[r2SCAN] olivine-type CaYGaO₄: bulk modulus = 129 GPa
[r2SCAN] Sc3Hf6Co8 (space group P4/m): largest atomic moment = 1.37 μB, magnetisation = 0.28 T, size of the spin polarisation at Fermi level = 59 %, lead of parallel spins over the best other order = 24 meV per magnetic atom
[r2SCAN] ZrRh₃Au₂ (space group P3̄m1): bulk modulus = 190 GPa
[r2SCAN] Nd4Ni4In (space group Immm): bulk modulus = 67 GPa
[HSE06] radium oxide (space group F4̄3m): theoretical band gap = 2.64 eV
[r2SCAN] PdPt₃Sc₄O₁₄ (space group C2/m): volume = 10.9 Å³ per atom
[r²SCAN+D3] K₃O (space group P6₃/mcm): bulk modulus = 5 GPa
[r2SCAN] Ir₆CuBeGa₄ (space group P4mm): magnetic moment = 0.00 μB per atom
[r2SCAN] K₂Nb₃Se₆ (space group P6₃/mcm): shear modulus = 29 GPa, Young's modulus = 74 GPa
[r²SCAN+U] Ba2NiNbO6 (space group P63mc): theoretical band gap = 1.21 eV
[r²SCAN+rVV10] KPdTe (space group P4/nmm): formation energy = -0.64 eV per atom
[r2SCAN] ScIn₇O₁₂ (space group R3̄): volume = 12.6 Å³ per atom
[r2SCAN] LuPdIn (space group P6̄2m): shear modulus = 32 GPa, Young's modulus = 88 GPa
[r²SCAN+U ΔSCF, scaled to measurement] CaAlO(BO₃) (space group Ccc2): estimated energy of Ce³⁺'s lowest 4f-5d absorption = 3.74 eV
[HSE06] Gd₃O(CO₃)₃(OH) (space group P31c) (remark: the magnetic order is undecided): magnetic moment = 0.00 μB per atom
[RPBE against the same mixture relaxed again] FeSi-type osmium monosilicide, compare: mixture: energy in RPBE above the mixture of its competing phases = 13 meV per atom
[r²SCAN+rVV10] Y₂Mn₃Te₃O₁₈ (space group P321): volume = 12.3 Å³ per atom
[RPBE] SrLa₃Cr₄O₁₂ (space group Cm), (110) face: adsorption energy of CO by RPBE = -0.47 eV
[r2SCAN] Nd₁₁Ni₄In₉ (space group Cmmm): volume = 25.7 Å³ per atom
[RPBE] RuRh2 (space group P-3m1), (0001) surface: adsorption energy of N by RPBE = -0.09 eV, adsorption energy of O by RPBE = 0.60 eV, adsorption energy of N less that of O by RPBE = -0.69 eV
[HSE06] ZnMo6S14Cl10 (space group R3m): theoretical band gap = 3.00 eV
[r2SCAN] BiReO₄ (space group Cmcm) (remark: the magnetic order is undecided): largest atomic moment = 0.23 μB, magnetisation = 0.00 T, size of the spin polarisation at Fermi level = 0.00 %, lead of parallel spins over the best other order = -1 meV per magnetic atom
[r²SCAN+rVV10] Li₁₂InAl₃Sb₈ (space group P4̄): density = 3.83 g/cm³, energy above competing phases = 1 meV/atom, cohesive energy = 2.90 eV/atom
[r2SCAN] silver copper selenide (space group Cmcm), (010) face: ionization energy = 4.59 eV
[r2SCAN] Al₂CS (space group Pna2₁): formation energy = -0.73 eV per atom
[r²SCAN+U] double perovskite La₂MgGeO₆: volume = 11.7 Å³ per atom
[HSE06] NdCuTe₂ (space group P2₁/c) (remark: 4f levels left out): theoretical band gap = 1.12 eV
[r2SCAN] Li₂HfN₂ (space group P3̄m1): formation energy = -1.37 eV per atom
[r2SCAN] Sr₁₂Ga₈Al₆O₃₂Te (space group I4̄), (100) face: surface energy = 0.95 J/m²
[r2SCAN] Lu₄Rh₇Ge₆ (space group Im3̄m): density = 10.94 g/cm³, energy above competing phases = -75 meV/atom, cohesive energy = 5.63 eV/atom, states at Fermi level = 0.44 per eV per atom
[r2SCAN] AlTa₃N₄ (space group P6₃/mmc): formation energy = -1.36 eV per atom
[r2SCAN] Nb₂Ge (space group P6̄2m) (remark: the magnetic order is undecided): magnetic moment = 0.03 μB per atom